Within PBEsol, monoclinic Ba$_{2}$CN$_{2}$Br$_{2}$ (No. 12) is found to have an effective mass of electrons of 0.42 m0. Within r²SCAN, monoclinic lutetium tantalate (LuTaO$_{4}$) (No. 12) is found to have an effective mass of electrons of 1.05 m0. Within HSE06, MgHgSeTe (Cm) is found to have an effective mass of electrons of 0.09 m0. cubic CsK$_{2}$P (No. 225) was studied in PBEsol, where its effective mass of electrons equals 0.17 m0. Within SCAN+rVV10, orthorhombic CsKAuAs (No. 40) is found to have an effective mass of electrons of 0.71 m0. monoclinic scandium vanadate (ScVO$_{4}$) (No. 13) was studied in PBEsol, where its effective mass of electrons equals 2.98 m0. tetragonal CaZnO$_{2}$ (No. 115) was studied in WC, where its effective mass of electrons equals 0.26 m0. Within HLE17, monoclinic ScInNb$_{2}$S$_{8}$ (No. 3) (remark: doubtful) is found to have an effective mass of electrons of 0.90 m0. Within MN15-L, orthorhombic Rb$_{2}$PdO$_{2}$ (No. 71) is found to have an effective mass of electrons of 1.86 m0. tetragonal Cs$_{2}$PbBr$_{2}$ClI (No. 107) was studied in r²SCAN, where its effective mass of electrons equals 0.29 m0. tetragonal LaY$_{2}$O$_{4}$I (No. 123) was studied in r²SCAN, where its effective mass of electrons equals 0.81 m0. tetragonal Mg$_{2}$GeSiP$_{4}$ (No. 82) was studied in mTASK, where its effective mass of electrons equals 0.60 m0. Ruddlesden-Popper Rb$_{3}$Cd$_{2}$Cl$_{7}$ was studied in r²SCAN, where its effective mass of electrons equals 0.45 m0. Within MVS, tetragonal LuAu$_{2}$GaS$_{4}$ (No. 82) is found to have an effective mass of electrons of 0.27 m0. Within r²SCAN, tetragonal Hf$_{2}$Pt$_{2}$AlSb (No. 122) is found to have an effective mass of electrons of 0.74 m0. monoclinic Na$_{2}$Ni$_{2}$PdSe$_{4}$ (No. 12) was studied in r2SCAN+rVV10 (remark: doubtful: the gap is so narrow that the bands may be inverted), where its effective mass of electrons equals 0.44 m0. tetragonal Ga$_{2}$SnTe (No. 122) was studied in r²SCAN (remark: doubtful: the gap is so narrow that the bands may be inverted), where its effective mass of electrons equals 0.02 m0. Within r2SCAN+D3(BJ), monoclinic Hg$_{3}$Al$_{3}$Sb$_{3}$SO$_{2}$ (No. 8) is found to have an effective mass of electrons of 0.25 m0. Within PBEsol, HfSiC2 (R3m) (remark: doubtful) is found to have an effective mass of electrons of 0.45 m0. hexagonal AsTeCl (No. 186) was studied in GAM, where its effective mass of electrons equals 0.21 m0. orthorhombic RbNa$_{2}$AgO$_{2}$ (No. 58) was studied in LDA+U, where its effective mass of electrons equals 0.81 m0. triclinic Ba$_{4}$BiAs$_{3}$O$_{10}$ (No. 1) was studied in r²SCAN, where its effective mass of electrons equals 1.18 m0. rhombohedral ordered AlP$_{0.8}$As$_{0.2}$ (No. 160) was studied in r²SCAN, where its effective mass of electrons equals 0.32 m0. Within vdW-DF2, KSnSb (R3m) (remark: doubtful: the gap is so narrow that the bands may be inverted) is found to have an effective mass of electrons of 0.36 m0. Within mTASK, Ba2CdO3 (Immm) is found to have an effective mass of electrons of 0.47 m0. triclinic CsRbSSb<sub>2</sub>Te<sub>3</sub> (No. 1) was studied in PBEsol, where its effective mass of electrons equals 0.53 m0. monoclinic LuInSi$_{2}$O$_{7}$ (No. 5) was studied in MGGAC, where its effective mass of electrons equals 0.46 m0. Within PBEsol+D3(BJ), monoclinic MgBeCd$_{4}$Se$_{2}$Te$_{4}$ (No. 5) is found to have an effective mass of electrons of 0.09 m0. monoclinic FrK$_{2}$I$_{2}$Cl (No. 8) was studied in PBEsol, where its effective mass of electrons equals 0.34 m0. Within PBEsol, BaSrLuAsO6 (F-43m) is found to have an effective mass of electrons of 0.37 m0. orthorhombic KZnAuSe$_{2}$ (No. 67) was studied in r2SCAN+D3(BJ), where its effective mass of electrons equals 0.37 m0. Within r²SCAN, trigonal HfTi$_{2}$SiC$_{4}$ (No. 156) is found to have an effective mass of electrons of 0.67 m0.